{"formula": "gaseous Rh(thd)(CO)", "case": "name: carbonyl(2,2,6,6-tetramethyl-3,5-heptanedionato)rhodium", "xc": "binary-encounter-Bethe (BEB) theory on Hartree-Fock orbitals with an ωB97M-V threshold", "remark": "not checked against measurements; Hartree-Fock's electronic state may differ from DFT's", "total electron-impact ionization cross section at 8 eV [Å²]": 0.0911, "total electron-impact ionization cross section at 10 eV [Å²]": 0.582, "total electron-impact ionization cross section at 12 eV [Å²]": 1.50, "total electron-impact ionization cross section at 15 eV [Å²]": 4.13, "total electron-impact ionization cross section at 20 eV [Å²]": 11.4, "total electron-impact ionization cross section at 30 eV [Å²]": 23.1}